Calculated properties

At the r2SCAN+U level, Ba₂BiCoO₆ in I4/mmm shows a B_0 of 119 GPa.
At the r2SCAN meta-GGA level, ScAl31N32 in P-43m shows a B_0 of 207 GPa.
According to r2SCAN+rVV10, LiInO₂ in Fd3̄m has a B_0 of 111 GPa.
At the r2SCAN+rVV10 level, Cs2Nd2Se3S in R-3m shows a B_0 of 39 GPa.
At the r2SCAN meta-GGA level, Ti₂RuIr₂GeSi in Cc shows a B_0 of 224 GPa.
At the r2SCAN meta-GGA level, KSc₂Os in P4/nmm shows a B_0 of 19 GPa.
According to r2SCAN meta-GGA, Al₂VO₄(PO₄) in C2 has a B_0 of 7 GPa.
According to r2SCAN meta-GGA, AlB2-type UB₂ has a B_0 of 205 GPa. In experiments on it, the bulk modulus is 216 GPa.
At the r2SCAN+rVV10 level, Cs₇GeAs₇S₁₅ in P1 shows a B_0 of 13 GPa.
According to r2SCAN meta-GGA, Ca3Cd2Ga9 in Immm has a B_0 of 57 GPa.
At the r2SCAN+rVV10 level, CuHg₃Br₇ in R3̄ shows a B_0 of 26 GPa.
According to r2SCAN+rVV10, RaTaO₃ in Pm3̄m has a B_0 of 197 GPa.